DFT results

Q: What does PBEsol+DMFT give for Co4AlInGaGe (Pmm2)?
A: The maximum PM-phase persistent d-shell moment is 0.356 μ_B, the maximum equal-time d-shell moment is 1.384 μ_B and the quasiparticle mass enhancement is 1.650.

Task: estimate the SevenNet-0 (machine-learned potential) result for MoPt2Ni2 (C2/m) (remark: doubtful: it relaxed to a cell whose proportions differ from the given one's by over 8%).
Answer: lowest optical phonon frequency at Γ (imaginary shown as negative) 94.85 cm^-1

Q: What does rVV10 give for TeSe2 (C2/m) (uniaxial strain ε = -1% along [001]) (remark: doubtful: the gap is so narrow that the bands may be crossed or inverted)?
A: The theoretical VBM–CBM gap is 0.04 eV.

Q: What does PBEsol give for In3BNP3 (Cm)?
A: The G_VRH is 32.50 GPa, the Hill Young's modulus EH is 85.76 GPa, the maximum phonon frequency at Γ (simulation cell) is 850.3 cm^-1, the ν_VRH is 0.320, the vL (polycrystal) is 4.946 km s⁻¹ and the polycrystalline transverse sound velocity is 2.547 km s⁻¹.

Q: What does PBEsol give for Fr2PI5 (I4mm)?
A: The conduction-band effective mass is 0.56 m_e.

Q: What does HSE06 give for Ca3PbSe4 (Pmmm)?
A: The V/N is 27.2 Å³/atom.

Q: What does SCAN+rVV10 give for Hf2SnPtSe8 (P2/m) (uniaxial strain ε = -1.2% along [100])?
A: The density of states within about 0.4 eV of the Fermi energy is 0.220 states/eV per atom.

Q: What does r2SCAN give for In4BiSb3 (I4mm) (remark: doubtful: it relaxed to a cell whose proportions differ from the given one's by over 8%)?
A: The V/N is 30.5 Å³/atom.